First-principles data

SevenNet-0 (machine-learned potential) run on HfTiO4 in I41md, +0.75% biaxial strain in the (001) plane finished: energy relative to the unstrained structure = 1.247 meV per atom, average in-plane stress (tensile positive) = 2.232 GPa